PBEsol on HSE06 geometries run on monoclinic HfO2 (space group P21/c), Sr on Hf's site next to W on Hf's site, charge -1, spin 1/2, about C1 symmetry, nucleus: Hf with 7 O at 2.04 to 2.22 Å, 3.39 Å from the atom with the most spin finished: integrated spin magnetization in the atom's Voronoi volume = 0.009 electrons
DFT-HSE06 run on 4H-silicon carbide, As_{Si}-F_{C} pair, 4H polytype, charge +1, spin 1/2, on the hexagonal site of Si and the quasi-cubic site of C, about C1 symmetry, nucleus: Si with 4 C at 1.88 to 1.90 Å, 3.11 Å from the atom with the most spin finished: integrated spin magnetization in the atom's Voronoi volume = 0.011 electrons, s-orbital spin population in the atom's PAW sphere = 0.003 electrons, net p-electron spin within the atom's projector augmented-wave sphere = 0.006 electrons